DFT results

SevenNet-l3i5 (machine-learned potential) run on ordered Ga₀.₄Al₀.₆P₀.₆Sb₀.₄ [No. 160] finished: volume = 24.1 Å³ per atom
r2SCAN run on RbMgSbCl₆ [No. 149] finished: lowest optical phonon at the zone centre (negative if imaginary) = 27.72 cm⁻¹